Computed values

Within r2SCAN on HSE06 geometries, the Mg_Hf–Si_Hf pair in monoclinic hafnium(IV) oxide (q = -1, S = 1/2, approximately C1 symmetry) (remark: this charge is never the stable one) is found to have a total spin population on the Hf atoms of -0.02 electrons, a total spin population on the Mg atoms of 0.00 electrons, a total spin population on the O atoms of 1.02 electrons and a total spin population on the Si atoms of 0.00 electrons.